Sn3STe5 in P3m1 was studied in rev-vdW-DF2 (remark: doubtful), where its volume per atom equals 29.4 Å3/atom.
C2H4O2SSe in Pc (P = 6 GPa) was studied in r²SCAN+rVV10+SOC, where its harmonic average of the effective mass of holes over crystal directions equals 1.125 m_e.
Ca8Li6AlCd in Cmmm (using the Ca8Zn6AlCd cell parameters) was studied in r²SCAN, where its average nearest-neighbor distance equals 3.161 Å and its mean bond length between the Li site and its 8 nearest neighbours equals 3.207 Å.
AuSn4InSb4 in P2 (-0.5% uniaxial strain along [001]) was studied in HSE06, where its calculated Eg equals 0.00 eV.